Computed values

[HSE06] B substituting for the Si atom at a dangling-bond site (three Si back bonds) near the Al₂O₃/Si(001) interface, at a depth of 0.9 Å in Si, measured from interface 1 between its upper (001) face and Al₂O₃ (remark: one site in one model; this method missed its lab check): isotropic B-11 hyperfine coupling of the atom with the most spin (charge state -1) = 40.0 MHz